isolated slab with 8 metal-atom layers built from bulk ferroelectric Pca21 HfO2 in the (101) orientation, Ps along c, 1×2 surface mesh, O²⁻ added to and removed from the positive and negative faces respectively, 1 each per 73 Å² cell | r2SCAN+rVV10 (remark: not checked against measurements) | spacing between cation layers 1 and 2 (counted from the polarization's positive face): 1.441 Å | spacing between cation layers 2 and 3 (counted from the polarization's positive face): 1.987 Å | spacing between cation layers 3 and 4 (counted from the polarization's positive face): 1.788 Å | spacing between cation layers 4 and 5 (counted from the polarization's positive face): 1.817 Å | spacing between cation layers 5 and 6 (counted from the polarization's positive face): 1.804 Å | spacing between cation layers 6 and 7 (counted from the polarization's positive face): 1.883 Å